{"compound": "LuRaF5", "space_group": "C2/c, no. 15", "method": "DFT (r2SCAN)", "theoretical lowest direct energy gap with spin–orbit effects [eV]": 6.78}
{"compound": "AuBiO3", "space_group": "Pnma, no. 62", "method": "r²SCAN+rVV10", "theoretical lowest direct energy gap with spin–orbit effects [eV]": 1.20}
{"compound": "ZnAcRbTe3", "space_group": "P2_1/m, no. 11", "method": "r²SCAN+rVV10", "theoretical lowest direct energy gap with spin–orbit effects [eV]": 1.44}
{"compound": "In6PoO12", "space_group": "R-3, no. 148", "method": "DFT (r2SCAN)", "theoretical lowest direct energy gap with spin–orbit effects [eV]": 1.14}
{"compound": "Ca2TlNaCl6", "space_group": "R3, no. 146", "method": "r²SCAN+rVV10", "theoretical lowest direct energy gap with spin–orbit effects [eV]": 4.40}
{"compound": "Ga2CdTe2Se2", "space_group": "C2, no. 5", "method": "r²SCAN+rVV10", "theoretical lowest direct energy gap with spin–orbit effects [eV]": 1.41}
{"compound": "SnRbF3", "space_group": "Pmmn, no. 59", "method": "r²SCAN+rVV10", "theoretical lowest direct energy gap with spin–orbit effects [eV]": 4.03}
{"compound": "half-Heusler PbPdZr", "method": "DFT (r2SCAN)", "theoretical lowest direct energy gap with spin–orbit effects [eV]": 0.92}